## orthorhombic SbAsS3 [Pnma]
r2SCAN and r2SCAN+rVV10 results
remark: has imaginary modes
ε∞: 11.0
n: 3.32
birefringence magnitude: 1.075
reflectance in the transparent region below the gap: 0.288
αel: 21.7 Å³ per formula unit
wavenumber of the highest-lying longitudinal polar phonon: 386 cm^-1

## triclinic InZn3AgS5 [P1]
r²SCAN results
ε∞: 5.78
ionic dielectric constant: 3.10
n: 2.40
birefringence magnitude: 0.021
reflectance in the transparent region below the gap: 0.170
αel: 31.5 Å³ per formula unit
lab value: InZn3AgS5 (hexagonal): refractive index = 2.34 (at 1064 nm, along c)